Computed values

When MgHf₁₅Si₁₆ (Cm) is calculated with r2SCAN, the net spin moment is 0.00 Bohr magnetons per atom. We ran r2SCAN on Ca₇Ga₃N₂ (Cmmm) and found that its net spin moment is 0.00 Bohr magnetons per atom. We ran HSE06 on zinc molybdate (C2/m) and found that its net spin moment is 0.00 Bohr magnetons per atom. When NiCrTe₂ (P2₁/c) is calculated with r²SCAN+rVV10, the net spin moment is 0.00 Bohr magnetons per atom. We ran r²SCAN+rVV10 on CdAlAsTe (R3m) and found that its net spin moment is 0.00 Bohr magnetons per atom. We ran r2SCAN on Cu₆ZnGe (Pmm2) and found that its net spin moment is 0.00 Bohr magnetons per atom. We ran r2SCAN on K₂EuWO₄(PO₄) (Ibca) (remark: the magnetic order is undecided) and found that its net spin moment is 0.46 Bohr magnetons per atom. We ran HSE06 on pyrochlore Y2Hf2O7 (Fd-3m) and found that its net spin moment is 0.00 Bohr magnetons per atom. We ran r2SCAN on Zr₂Ni₇ (C2/m) and found that its net spin moment is 0.00 Bohr magnetons per atom. We ran r2SCAN on HgTi₃N₂ (P6₃/mmc) and found that its net spin moment is 0.00 Bohr magnetons per atom. When HfZr₂N₄ (Pnma) is calculated with r2SCAN, the net spin moment is 0.00 Bohr magnetons per atom. When Zn₁₆Nb₇PN₂₄ (Pm) is calculated with r²SCANh, the net spin moment is 0.00 Bohr magnetons per atom. When CoNiPt₂ (P4/mmm) is calculated with r2SCAN, the net spin moment is 0.93 Bohr magnetons per atom. When NbMo (Cmmm) is calculated with r2SCAN, the net spin moment is 0.00 Bohr magnetons per atom. When CdI2-type germanium disulfide is calculated with rev-vdW-DF2, the net spin moment is 0.00 Bohr magnetons per atom. When Pr₃TaO₄I₆ (P6₃/m) is calculated with r²SCAN+rVV10 (remark: 4f moments left out), the net spin moment is 0.00 Bohr magnetons per atom. When BaSn₂S₅ (Pccn) is calculated with r2SCAN, the net spin moment is 0.00 Bohr magnetons per atom. We ran r2SCAN on VMo₇ (P4/mmm) and found that its net spin moment is 0.00 Bohr magnetons per atom. When Bi₈ZrSi₇O₂₈ (Cm) is calculated with r²SCANh, the net spin moment is 0.00 Bohr magnetons per atom. We ran r2SCAN on GdScO3 (Ibca) and found that its net spin moment is 0.00 Bohr magnetons per atom. We ran HSE06 on alpha-LiNbWO₆ and found that its net spin moment is 0.00 Bohr magnetons per atom. We ran r²SCAN+rVV10 on ordered Ga₀.₂Al₀.₈Sb (Imm2) and found that its net spin moment is 0.00 Bohr magnetons per atom. When Ca3TeO6 (P21/c) is calculated with HSEsol, the net spin moment is 0.00 Bohr magnetons per atom. When Janus SnSeS is calculated with r²SCAN+rVV10, the net spin moment is 0.00 Bohr magnetons per atom. When ordered ZnSe₀.₂₅S₀.₇₅ (P4̄3m) is calculated with r2SCAN, the net spin moment is 0.00 Bohr magnetons per atom. We ran r²SCAN+rVV10 on TbIrIn (P-62m) (remark: 4f moments left out) and found that its net spin moment is 0.00 Bohr magnetons per atom. When hexagonal PuAl₃ is calculated with r2SCAN, the net spin moment is 0.00 Bohr magnetons per atom. We ran r2SCAN on Zr₆Tl₂O (Fm3̄m) and found that its net spin moment is 0.00 Bohr magnetons per atom. We ran r2SCAN on BaAg2CuV2O8 (P-1) and found that its net spin moment is 0.00 Bohr magnetons per atom. When CaSnF₆ (R3̄) is calculated with r²SCAN+U, the net spin moment is 0.00 Bohr magnetons per atom. We ran r²SCAN+rVV10 on Cu₁₆Mg₇CrSn₈Te₃₂ (I222) (remark: the magnetic order is undecided) and found that its net spin moment is 0.06 Bohr magnetons per atom. We ran B3LYP on ordered Sn₀.₉₃₇₅Ge₀.₀₆₂₅O₂ (Fmmm) and found that its net spin moment is 0.00 Bohr magnetons per atom.